Computed values

Task: estimate the PBE result for SnGeO4 (P21/c).
Answer: smallest interatomic separation 1.888 angstrom

Task: estimate the optB88-vdW result for F substituting for O in PbSiO3 (Pm-3m) (1 in 24).
Answer: calculated widest DOS gap near the Fermi level E$_F$ 1.182 eV and calculated highest occupied to lowest unoccupied eigenvalue gap 0.000 eV